Calculated properties

Ru (0001), bare, reaction [C2H3O2]* + Ru(dmbd)(CO)3 → [C2H3O2]Ru(dmbd)(CO)2* + CO (Ru(dmbd)(CO)3 = tricarbonyl(2,3-dimethylbutadiene)ruthenium) at a full inhibitor layer of acetic acid (bound by AcOH → C2H3O2* + ½ H2; 7.6 per nm²), slab cell with a surface area of 1.57 nm² / rev-vdW-DF2//r²SCAN+rVV10 (remark: not checked against measurements) / final-state energy with products adsorbed, relative to reactants at infinite separation: 1.86 eV / overall energy change of reaction from isolated reactants to isolated products: 1.88 eV